Computed values

Al(CH3)2BrCl* + TiBr3* → Ti(CH3)Br3* + Al(CH3)BrCl* on Al3Ti(110) (Al termination) was studied in harmonic transition-state theory on rev-vdW-DF2 (remark: this method missed its lab check on barriers; the saddle is only one stage's, and another may be higher; DFT didn't follow the whole path), where its log10 of the reverse rate coefficient in s⁻¹ per surface site at 300 °C, for unit coverages of the reacting species equals 0.1.
the reaction AlCpI2* → AlCpI* + I* on Al/Co-terminated CoAl(110) was studied in harmonic transition-state theory on RPBE//rev-vdW-DF2 (remark: close to its periodic image, so may depend on the cell's size; the barrier may be far too high, as the path may not begin at the reactant's lowest pose; no saddle was found on the path), where its log10 of the reverse rate coefficient in s⁻¹ per surface site at 300 °C, for unit coverages of the reacting species equals 4.8 and its log10 γ at 300 °C, γ = reaction probability per gas-surface collision equals 0.0.
Within harmonic transition-state theory on rev-vdW-DF2, SiH2F2(ads) → SiHF2(ads) + H(ads) on hexagonal MoSi2(10-11) (Si termination) (remark: this method missed its lab check on barriers; the surface itself rearranges; a pose with a barely broken bond is lower; the saddle is mainly another motion than the bond's breaking) is found to have a log10 of the reverse rate coefficient in s⁻¹ per surface site at 300 °C, for unit coverages of the reacting species of 4.1.
Within harmonic transition-state theory on RPBE//rev-vdW-DF2, the reaction N2H4* + O* → NH2NH* + OH* on Ru(0001) precovered with 5.9 O per nm² (1.02 nm² cell) is found to have a log10 of the reverse rate coefficient in s⁻¹ per surface site at 300 °C, for unit coverages of the reacting species of 9.9.
the reaction TiCpCl3* → TiCpCl2* + Cl* on Si-terminated C54-TiSi2(111) precovered with 18.4 Si per nm² (1.36 nm² cell) was studied in harmonic transition-state theory on RPBE//rev-vdW-DF2 (remark: the surface itself rearranges; the layer rearranges into a lower form than its reference; an adsorbed state may be short-lived; the layer is metastable; only an estimate, as no saddle converged; may be too fast, as any rise to the separated fragments isn't counted; a reactant or product has no intact minimum), where its log10 of the reverse rate coefficient in s⁻¹ per surface site at 300 °C, for unit coverages of the reacting species equals 2.2.
the reaction Si2H6* + Cl* → SiH3SiH2* + HCl* on Si-terminated CoSi2(111) was studied in harmonic transition-state theory on rev-vdW-DF2 (remark: this method missed its lab check on barriers; a bond is so stretched that an adsorbate may be little more than its pieces; DFT didn't follow the whole path), where its log10 of the reverse rate coefficient in s⁻¹ per surface site at 300 °C, for unit coverages of the reacting species equals 2.6.
SiH3F* dissociation to SiH3* + F* on Si-terminated IrSi(011) (cell axes ordered b < a < c) was studied in harmonic transition-state theory on RPBE//rev-vdW-DF2 (remark: it probably has a faster way to split), where its log10 of the reverse rate coefficient in s⁻¹ per surface site at 300 °C, for unit coverages of the reacting species equals -4.8 and its log10 γ at 300 °C, γ = reaction probability per gas-surface collision equals -9.7.
Within harmonic transition-state theory on RPBE//rev-vdW-DF2, Al(CH3)I(ads) → Al(CH3)(ads) + I(ads) on the Mo(110) surface (remark: an earlier saddle may be higher) is found to have a log10 of the reverse rate coefficient in s⁻¹ per surface site at 300 °C, for unit coverages of the reacting species of 9.6.
Within harmonic transition-state theory on rev-vdW-DF2, BH(a) → B(a) + H(a) on the Rh(111) surface predosed with fluorine to a coverage of 13.9 atoms/nm² (1.01 nm² cell) (remark: this method missed its lab check on clean surfaces' barriers; an adsorbed atom has sunk below the surface; only an estimate, as no saddle converged) is found to have a log10 of the reverse rate coefficient in s⁻¹ per surface site at 300 °C, for unit coverages of the reacting species of 8.3.
the reaction SiBr3I* → SiBr2I* + Br* on Si-terminated tetragonal WSi2(112) was studied in harmonic transition-state theory on optB88-vdW//rev-vdW-DF2 (remark: the same calculation in rev-vdW-DF2 missed its lab check on barriers; the barrier may be far too high, as the path may not begin at the reactant's lowest pose; the saddle is mainly another motion than the bond's breaking), where its log10 of the reverse rate coefficient in s⁻¹ per surface site at 300 °C, for unit coverages of the reacting species equals -3.7 and its log10 γ at 300 °C, γ = reaction probability per gas-surface collision equals -0.2.
the reaction SiH2N(C(CH3)(NCH3))(CH3)* → SiHN(C(CH3)(NCH3))(CH3)* + H* on Ni/Si-terminated NiSi(111) was studied in harmonic transition-state theory on optB88-vdW//rev-vdW-DF2 (remark: the same calculation in rev-vdW-DF2 missed its lab check on barriers; the surface itself rearranges; the barrier may be too low, as DFT didn't follow the whole path), where its log10 of the reverse rate coefficient in s⁻¹ per surface site at 300 °C, for unit coverages of the reacting species equals 5.3.
NH* + O* → OH* + N* on the aluminum-terminated (100) surface of RuAl was studied in harmonic transition-state theory on RPBE//rev-vdW-DF2, where its log10 of the reverse rate coefficient in s⁻¹ per surface site at 300 °C, for unit coverages of the reacting species equals 7.8.
Within harmonic transition-state theory on optB88-vdW//rev-vdW-DF2, the SiFI* → SiI* + F* step on the Ni-terminated δ-Ni2Si(100) slab (axes b < a < c) (remark: the same calculation in rev-vdW-DF2 missed its lab check on barriers; a bond is so stretched that an adsorbate may be little more than its pieces) is found to have a log10 of the reverse rate coefficient in s⁻¹ per surface site at 300 °C, for unit coverages of the reacting species of 8.0.
Within harmonic transition-state theory on r2SCAN+rVV10//rev-vdW-DF2, HF(ads) → F(ads) + H(ads) on Ir(111) with 7.8 F atoms per nm² preadsorbed (1.03 nm² cell) (remark: the same calculation in rev-vdW-DF2 missed its lab check on clean surfaces' barriers; only an estimate, as no saddle converged; may be too fast, as any rise to the separated fragments isn't counted; a reactant or product has no intact minimum) is found to have a log10 of the reverse rate coefficient in s⁻¹ per surface site at 300 °C, for unit coverages of the reacting species of 7.6.
the surface reaction Hf(NH2)I2_ads → HfI2_ads + NH2_ads at the Hf/N-terminated (100) surface of HfN was studied in harmonic transition-state theory on rev-vdW-DF2 (remark: this method missed its lab check on barriers; the program warned about an electronic state), where its log10 of the reverse rate coefficient in s⁻¹ per surface site at 300 °C, for unit coverages of the reacting species equals 9.3.
Within harmonic transition-state theory on r2SCAN+rVV10//rev-vdW-DF2, the transformation of surface-bound Mo(NH2)F3 into surface-bound Mo(HF)(NH)F2 on the Mo/N-terminated (001) facet of β-phase Mo2N (remark: the same calculation in rev-vdW-DF2 missed its lab check on barriers; only an estimate, as no saddle converged) is found to have a base-10 logarithm of the reverse reaction rate constant in s⁻¹ at 300 °C of 12.7.
the reaction 2 NH2* → NH3* + NH* on N/Ti-terminated TiN(100) was studied in harmonic transition-state theory on optB88-vdW//rev-vdW-DF2 (remark: the same calculation in rev-vdW-DF2 missed its lab check on barriers; a lower minimum than the products' lies just after the saddle), where its log10 of the reverse rate coefficient in s⁻¹ per surface site at 300 °C, for unit coverages of the reacting species equals 13.1.
AlH3Cl* ⟶ AlH3* + Cl* at the Al-terminated (110) facet of γ-phase TiAl was studied in harmonic transition-state theory on RPBE//rev-vdW-DF2 (remark: the saddle has no imaginary mode on a rigid slab), where its log10 of the reverse rate coefficient in s⁻¹ per surface site at 300 °C, for unit coverages of the reacting species equals 11.1.
Within harmonic transition-state theory on RPBE//rev-vdW-DF2, AlH2I(ads) → AlH2(ads) + I(ads) on RhAl(110) with mixed Al/Rh termination (remark: the barrier may be far too high, as the path may not begin at the reactant's lowest pose; the saddle is mainly another motion than the bond's breaking) is found to have a log10 of the reverse rate coefficient in s⁻¹ per surface site at 300 °C, for unit coverages of the reacting species of 6.7 and a log10 γ at 300 °C, γ = reaction probability per gas-surface collision of 0.0.
Within harmonic transition-state theory on optB88-vdW//rev-vdW-DF2, the reaction HI* → H* + I* on Sc/Si-terminated ScSi(010) (axes c < a < b) (remark: the same calculation in rev-vdW-DF2 missed its lab check on barriers; the program warned about an electronic state; the saddle is mainly another motion than the bond's breaking) is found to have a log10 of the reverse rate coefficient in s⁻¹ per surface site at 300 °C, for unit coverages of the reacting species of -9.4.
the reaction SiO* → O* + Si* on Al/Ir-terminated IrAl(110) was studied in harmonic transition-state theory on rev-vdW-DF2 (remark: this method missed its lab check on barriers; only an estimate, as no saddle converged), where its log10 of the reverse rate coefficient in s⁻¹ per surface site at 300 °C, for unit coverages of the reacting species equals 11.1 and its log10 γ at 300 °C, γ = reaction probability per gas-surface collision equals 0.0.
Within harmonic transition-state theory on rev-vdW-DF2, the reaction CCN* → CN* + C* on Al-terminated θ-CuAl2(001) (remark: this method missed its lab check on barriers; the surface itself rearranges; a lower minimum than the products' lies just after the saddle) is found to have a log10 of the reverse rate coefficient in s⁻¹ per surface site at 300 °C, for unit coverages of the reacting species of 3.6.
Within harmonic transition-state theory on rev-vdW-DF2, the reaction Ta(N(CH3)2)5* + H* → Ta(N(CH3)2)4* + HN(CH3)2* on Al-terminated Al3Ta(110) (remark: this method missed its lab check on barriers; the saddle is only one stage's, and another may be higher; DFT didn't follow the whole path) is found to have a log10 of the reverse rate coefficient in s⁻¹ per surface site at 300 °C, for unit coverages of the reacting species of -6.2.